Computed values

ZrTi<sub>6</sub>Ge<sub>4</sub> (space group R-3m, No. 166), (0001) face, 21.1 Å film
functional: HSE12s
remark: doubtful: it includes the strain energy of another functional's geometry
γ<sub>surf</sub>: 1.97 J m⁻²

MgRhSb (space group F-43m, No. 216), Sn<sub>Mg</sub> center, 1 in 8
functional: AM05
remark: doubtful: it includes the strain energy of another functional's geometry
ΔE<sub>sub</sub>: 0.02 eV

MoOCl<sub>4</sub> (space group I4, No. 79), P<sub>O</sub> center, 1 in 4
functional: r2SCAN+rVV10
ΔE<sub>sub</sub>: 4.99 eV

ScNiZnAl (space group Imm2, No. 44)
functional: PET-OMat-S (machine-learned potential)
bulk modulus: 109 GPa

Cd6HgSe3Te4 (space group Imm2), Sb substituting for Te (site 1 of 4), 1 in 8
functional: r²SCAN
lattice parameter a: 4.478 Å
b-axis length: 4.479 Å
c-axis length: 45.24 Å
mean dopant-site bond length (CN = 4): 2.789 Å
change in average atomic volume: -0.132 %

β-Sr2SiO4 (space group P21/c), Be substituting for Si, 1 in 4
functional: r²SCAN
ΔE<sub>sub</sub>: 6.01 eV

Sc<sub>6</sub>O (space group P-31m, No. 162), v<sub>Sc</sub> (q = 0) center, 28-atom cell
functional: HSE06
DOS within ~0.4 eV of E<sub>F</sub>: 1.028 states/eV per atom

SrMgAu2Zn2 (space group P-3m1)
functional: r²SCAN
average volume per atom: 21.1 Å³/atom

CoIn<sub>6</sub>Bi<sub>2</sub> (space group P-62m, No. 189), (10-10) face, 6.9 Å film
functional: LDA
WF: 4.48 eV

Ta<sub>3</sub>NbW<sub>8</sub> (space group P3m1, No. 156), Nb<sub>Ta</sub> (q = 0) center (next to 8 W), 36-atom cell
functional: r²SCAN
mean outward relaxation of the nearest neighbours around the defect: -0.003 Å
max. displacement of host atoms: 0.006 Å

Co<sub>2</sub>Sn<sub>3</sub> (space group P6<sub>3</sub>/mmc, No. 194), (0001) face, 18.9 Å film
functional: SevenNet-l3i5 (machine-learned potential)
γ<sub>surf</sub>: 0.71 J m⁻²

Co<sub>2</sub>Pt<sub>3</sub>NiCuAu (space group P-1, No. 2)
functional: r²SCAN
remark: doubtful: it includes the strain energy of another functional's geometry
heat of formation: -0.04 eV atom⁻¹

Ba<sub>5</sub>SrS<sub>4</sub>O<sub>2</sub> (space group C2/m, No. 12)
functional: r2SCAN+D3(BJ)-ATM
average volume per atom: 28.0 Å³/atom

LaCoAl (space group Pbcm), (100) surface, 11.1 Å film
functional: vdW-DF3-opt1
remark: doubtful: it includes the strain energy of another functional's geometry
γ<sub>surf</sub>: 0.89 J m⁻²

BaHOBr (space group Pnma, No. 62), (010) face, 10.8 Å film
functional: LDA
calculated band gap: 4.03 eV

MgLa<sub>2</sub>Cu<sub>3</sub>Zn<sub>4</sub> (space group P-4m2, No. 115)
functional: r²SCAN
DOS within ~0.4 eV of E<sub>F</sub>: 0.692 states/eV per atom

Mo, (001)-oriented film, about 8 Å thick, with Fe for the outermost Mo
functional: PBEsol
remark: doubtful
DOS within ~0.2 eV of E<sub>F</sub>: 0.962 states/eV per atom
spin polarization P close to the Fermi level: -7.56 %

romarchite (SnO), Tl<sub>Sn</sub> center, 1 in 16
functional: r2SCAN+rVV10
lattice parameter a: 3.784 Å
c-axis length: 4.770 Å
mean dopant-site bond length (CN = 4): 2.551 Å
change in average atomic volume: -0.328 %

Sc<sub>2</sub>ZrS<sub>3</sub> (space group P6<sub>3</sub>/mmc, No. 194), v<sub>Zr</sub> (q = 0) center, 36-atom cell
functional: PBEsol
DOS within ~0.4 eV of E<sub>F</sub>: 0.484 states/eV per atom

In<sub>4</sub>AlAs<sub>2</sub>Sb<sub>3</sub> (space group Imm2, No. 44)
functional: PBEsol
heat of formation: -0.12 eV atom⁻¹

Mg2Ge3O8 (space group P63mc), neutral Mg vacancy (6-fold site), 26-atom cell, from the pure elements
functional: SevenNet-0 (machine-learned potential)
energy of formation: 8.78 eV

TiMoSiC<sub>3</sub> (space group P3m1, No. 156), C<sub>Mo</sub> (q = 0) center (site 1 of 2), 48-atom cell
functional: r2SCAN-L
DOS within ~0.4 eV of E<sub>F</sub>: 0.226 states/eV per atom

Ba<sub>2</sub>IrNiZn<sub>6</sub> (space group R-3m, No. 166), (11-20) face, 9.9 Å film
functional: r2SCAN+rVV10
DOS within ~0.2 eV of E<sub>F</sub>: 0.434 states/eV per atom

HgZnSTe (space group Cm)
functional: HSE06
average volume per atom: 27.2 Å³/atom

Cu<sub>2</sub>In<sub>2</sub>S<sub>3</sub>Te (space group C2, No. 5), I<sub>S</sub> center (site 1 of 2), 8.33% I
functional: HSE06
calculated widest DOS gap near the Fermi level E<sub>F</sub>: 0.736 eV
calculated gap between the highest occupied and lowest unoccupied levels: 0.000 eV

MgCdZn<sub>6</sub>O<sub>8</sub> (space group P3m1, No. 156), v<sub>O</sub> (q = 0) center (site 3 of 4), 32-atom cell
functional: HSE06
calculated widest DOS gap near the Fermi level E<sub>F</sub>: 1.766 eV
calculated gap between the highest occupied and lowest unoccupied levels: 1.766 eV

Nb<sub>4</sub>WGe<sub>3</sub> (space group I4/mcm, No. 140)
functional: PET-OMat-S (machine-learned potential)
heat of formation: -0.40 eV atom⁻¹

ZrTa<sub>4</sub>C<sub>5</sub> (space group I4/mmm, No. 139), W<sub>Ta</sub> center (site 2 of 2), 1 in 20
functional: r²SCAN
DOS within ~0.4 eV of E<sub>F</sub>: 0.286 states/eV per atom

YbSn<sub>3</sub> (space group Pm-3m, No. 221), (111) face, 10.7 Å film
functional: r²SCAN
average nearest-neighbor distance: 3.219 Å
slab thickness d between the centres of the outermost atoms: 8.074 Å
minimum atomic pair distance r<sub>min</sub>: 3.202 Å

In<sub>2</sub>Al<sub>3</sub>Sb<sub>5</sub> (space group Imm2, No. 44), (010) face, 11.1 Å film
functional: PBEsol
ionization potential (IP): 4.74 eV

CaLaAgTe3 (space group P21/m), (010) surface, 8.7 Å film
functional: HSE06
conduction band minimum below the vacuum level: 3.49 eV

TiV<sub>2</sub>Pt<sub>9</sub> (space group P4/mmm, No. 123), Sn<sub>V</sub> center, 1 in 8
functional: r²SCAN
lattice parameter a: 3.919 Å
c-axis length: 11.76 Å
mean dopant-site bond length (CN = 12): 2.829 Å
change in average atomic volume: 0.823 %